Computed values

According to mTASK, Cu2ZnHfS4 (I-42m, #121) (under biaxial strain of +1.6% in the (001) plane) has a computed smallest direct gap of 1.858 eV.
According to DFT-PBEsol, Hf2RhZn (Fm-3m, #225) has a V/N of 17 Å³ per atom.